Computed values

monoclinic alumina(100)/tetragonal ruthenium dioxide (101) | r²SCAN+rVV10 (remark: an idealized interface; this method failed its lab check) | inverse interface capacitance 1/Ci (ions relaxed): 1.1 m²/F | relaxed-ion interfacial contribution to the equivalent oxide thickness: 0.4 Å
Pbam PbZrO3(001), distorted by relaxation, on Im-3m Fe(100) | r²SCAN+rVV10 (remark: it rests on a soft mode; an idealized interface; this method failed its lab check) | inverse interface capacitance 1/Ci (ions relaxed): -0.6 m²/F | relaxed-ion interfacial contribution to the equivalent oxide thickness: -0.2 Å
rhombohedral gallium oxide (0001)/cubic gold(111) | r²SCAN+rVV10 (remark: an idealized interface; this method failed its lab check) | inverse interface capacitance 1/Ci (ions relaxed): -1.3 m²/F | relaxed-ion interfacial contribution to the equivalent oxide thickness: -0.4 Å
epitaxial strontium titanate/silicon(100), with 6 added O atoms | r²SCAN+rVV10 (remark: it rests on a soft mode; an idealized interface; not checked against measurements) | inverse interface capacitance 1/Ci (ions relaxed): 12.5 m²/F | relaxed-ion interfacial contribution to the equivalent oxide thickness: 4.3 Å
Pm-3m BaZrO3(100) on Fm-3m VN(100) | r²SCAN+rVV10 (remark: carriers leaked into the film; it rests on a soft mode; an idealized interface; this method failed its lab check) | inverse interface capacitance 1/Ci (ions relaxed): 1.0 m²/F | relaxed-ion interfacial contribution to the equivalent oxide thickness: 0.3 Å
cubic calcium fluoride (110)/cubic titanium nitride (100) | r²SCAN+rVV10 (remark: an idealized interface; this method failed its lab check) | inverse interface capacitance 1/Ci (ions relaxed): -1.1 m²/F | relaxed-ion interfacial contribution to the equivalent oxide thickness: -0.4 Å
trigonal silica(01-11)/hexagonal titanium(10-10) | r²SCAN+rVV10 (remark: an idealized interface; this method failed its lab check) | inverse interface capacitance 1/Ci (ions relaxed): -1.8 m²/F | relaxed-ion interfacial contribution to the equivalent oxide thickness: -0.6 Å
hexagonal aluminum nitride (11-20)/cubic nickel(110) | r²SCAN+rVV10 (remark: an idealized interface; this method failed its lab check) | inverse interface capacitance 1/Ci (ions relaxed): -0.9 m²/F | relaxed-ion interfacial contribution to the equivalent oxide thickness: -0.3 Å